- InGaZnO$_{4}$ in a low-density amorphous state at 4.75 g/cm³, O atom (neighbours In at 2.09 Å (which has 4 O), In at 2.10 Å (5 O), In at 2.14 Å (5 O); 2.46 Å from the defect) at an O vacancy holding one H (charge +1; as H on metal; the missing O was bonded to 3 In; nearest metals In at 1.9 Å, In at 2.1 Å, In at 2.1 Å, Zn at 3.2 Å and Zn at 3.4 Å): r2SCAN meta-GGA (remark: not checked against measurements; a learned potential made the glass; without the cell's charged background, about 0.2 eV higher per unit of positive charge; with the core hole its sign may differ) initial-state chemical shift of the O 1s binding energy from its mean in the defect-free film 0.15 eV, initial-state ΔBE(O 1s) vs. the same atom without the defect 0.74 eV